Computed values

LaPdAuIn [R3m]; DFT (PBEsol); lowest ω<sub>opt</sub>(Γ) (< 0 if imaginary) 50.31 cm⁻¹
Pd<sub>2</sub>Si [P31m], W<sub>Pd</sub> (4-fold site), 1 out of 18; r²SCAN+SOC; DOS within ~0.4 eV of E<sub>F</sub> 0.328 states/eV per atom
ScVCr2O6 [R3]; r²SCAN+rVV10; largest on-site spin moment 2.515 μ_B
ScRhPtIn [I-4m2], (100) surface, 10.7-Å-thick slab; MACE-MPA-0 (machine-learned potential); specific surface energy 1.3 J m⁻²
LuPb<sub>2</sub> [I4/mmm], (101) surface, 10.9-Å-thick slab; r²SCAN+rVV10+SOC (remark: doubtful); DOS within ~0.2 eV of E<sub>F</sub> 0.833 states/eV per atom
Sc4GeO8 [C2/m], (110) surface, 8.9 Å film; HISS; calculated bandgap 5.6 eV
In2GaAl2As5 [C2], (100) surface, 13.9 Å film; SevenNet-0 (machine-learned potential); specific surface energy 0.7 J m⁻²
AgSnMnTe<sub>3</sub>, (001) thin film, thickness t ≈ 9 Å (ordered-cell indices), S substitution at the outermost Te sites; DFT-LDA; work function φ 5.1 eV
Y<sub>4</sub>NbN<sub>5</sub> [I4], (110) surface, 5.3-Å-thick slab; r2SCAN meta-GGA; DOS within ~0.2 eV of E<sub>F</sub> 0.364 states/eV per atom
Ti<sub>6</sub>AlAs<sub>2</sub> [P31m], Al<sub>As</sub><sup>0</sup>, 27-atom simulation cell; optB88-vdW; DOS within ~0.4 eV of E<sub>F</sub> 0.836 states/eV per atom
AuIn [P63/mmc], (10-10) surface, 11.2 Å film; r2SCAN meta-GGA; DOS within ~0.2 eV of E<sub>F</sub> 0.370 states/eV per atom
litharge (PbO), Ni<sub>Pb</sub>, 1 out of 16; vdW-DF-cx (remark: doubtful: it includes the strain energy of another functional's geometry); substitutional energy 1.2 eV
scheelite-type BaMoO<sub>4</sub>, Mn<sub>Mo</sub>, 1 out of 4; DFT (PBEsol); substitutional energy 3.2 eV
Au<sub>5</sub>Ag [P4/mmm], Mg<sub>Ag</sub>, 1 out of 4; optPBE-vdW; substitutional energy -1.3 eV
CaO<sub>4</sub> [P2/m]; DFT (PBEsol); Debye temperature (elastic) 397.6 K
La<sub>2</sub>Cu<sub>3</sub>Al [P6<sub>3</sub>/mmc]; vdW-DF2 (remark: doubtful: it includes the strain energy of another functional's geometry); formation energy per atom -0.2 eV atom⁻¹